First-principles data

Compound & System & Theory & Remark & Result \\
\hline
freestanding (111) film of cubic-phase CeO2 (fluorite, space group Fm-3m) with a thickness of 5 cation layers & with 3 × (O replaced by NH) on each face per 51 Å² cell & r²SCAN+rVV10 & not checked against measurements & interlayer separation Δz between cation planes 1 and 2 (plane 1 at the surface, two-face average) 3.124 angstrom; interlayer separation Δz between cation planes 2 and 3 (plane 1 at the surface, two-face average) 3.134 angstrom \\
polar o-phase (Pca21) Hf0.5Zr0.5O2 (001) film with 6 layers of metal ions and vacuum on both sides & polar axis c, Hf and Zr in alternate planes, with 1 × (O replaced by N on the positive face and H⁺ added on the negative face) per 26 Å² cell & r²SCAN+rVV10 & not checked against measurements & interlayer separation Δz between cation planes 1 and 2 (plane 1 at the positive polar surface) 2.205 angstrom \\
unsupported 6-cation-layer slab model of the rutile (P42/mnm) GeO2 (101) surface & 2×1 cell, with 2 NH3 taken up on each face per 46 Å² cell & r²SCAN+rVV10 & not checked against measurements & interlayer separation Δz between cation planes 1 and 2 (plane 1 at the surface, two-face average) 2.384 angstrom; interlayer separation Δz between cation planes 2 and 3 (plane 1 at the surface, two-face average) 2.417 angstrom; interlayer separation Δz between cation planes 3 and 4 (plane 1 at the surface, two-face average) 2.404 angstrom \\